At the r2SCAN + T-matrix and Boltzmann transport level, vanadium on the Al site in α-Al2O3 (R-3c, No. 167) (q = +2, defect density 1×10²⁰ cm⁻³, without phonon-carrier scattering, orientational average) (remark: this method missed its lab check on dopants that give free carriers) shows a κ_lat at 300 K with the defects modeled as pure mass disorder of 37.2 W/m-K.

At the rev-vdW-DF2 level, the band of the antisymmetric C-H stretch of CH3 bonded to N (the higher in wavenumber of 2 such; 6 modes per cell) at the reacting site after the step La-O-H* + Hf(NMe2)4 → La-O-Hf(NMe2)3* + HNMe2 (earlier: LaCp3 binds at O-H and loses Cp as CpH, then H2O replaces the grafted group's Cp with OH, releasing CpH (twice)) on OH-terminated α-cristobalite SiO2(101) with 4.9 single Si-OH groups per nm² (lateral cell size 1.6 nm²) (remark: not checked against measurements; other bonds also changed, which the equation doesn't show; the product may have lower forms) shows a surface-normal component of the infrared intensity per cell of 16 km/mol.